Calculated properties

* CsGeO (I4/mmm): DFT-HSE06 calculated band-gap energy 0.00 eV